Simulation summary

We ran SevenNet-l3i5 (machine-learned potential) on Sc6SeS5 (space group C2/m) and found that its formation energy from the elements is -1.84 eV atom⁻¹.

When iodine at the sulfur position in a sheet of ZrS₂ (site fraction 1/24) is calculated with HSE06 (remark: doubtful), the workfunction is 5.10 eV.

We ran r2SCAN on CaLaAgSe₃(001) (space group P2₁/m) (d_slab = 17.9 Å) and found that its electron affinity χ is 3.85 eV.

We ran r2SCAN+SOC on a neutral Ba vacancy (9-fold site) in Ba2As (space group Pnma) (24-atom cell, As-rich) (remark: doubtful: it includes the strain energy of another functional's geometry) and found that its formation energy E_f is -1.05 eV.

When neutral molybdenum on the niobium site in NbMo₅ (space group C2/m) (36-site supercell, μ_Nb at the Nb-rich limit) is calculated with SG4 (remark: doubtful: it includes the strain energy of another functional's geometry), the formation energy E_f is 0.36 eV.

When the (100) surface of Mg4RhNi (space group I422) (6.2 Å film) is calculated with r2SCAN+rVV10, the surface energy per unit area is 1.60 J/m^2.

When indium at the nickel position in ε-FeSi-type NiSi (site fraction 1/16) is calculated with LDA, the electronic density of states near the Fermi level (within about 0.4 eV) is 0.356 states/eV per atom.

We ran r2SCAN on K₂LaReN₄(100) (space group I4̄) (d_slab = 6.1 Å) and found that its surface energy per unit area is 0.19 J/m^2.

We ran HISS+SOC on YSc₂H₃I₆ (space group Cm) and found that its computed energy band gap is 3.19 eV.

We ran optB88-vdW on HfTaAu(100) (space group P4/nmm) (d_slab = 8.6 Å) and found that its workfunction is 4.07 eV.

When a neutral vacancy on the magnesium sublattice in BaMgAg (space group I4/mmm) (supercell size: 30 atoms) is calculated with r2SCAN, the electronic density of states near the Fermi level (within about 0.4 eV) is 0.710 states/eV per atom.

We ran r2SCAN on the (111) surface of Y6Al2C (space group Fm-3m) (11.1 Å film) and found that its workfunction is 3.62 eV.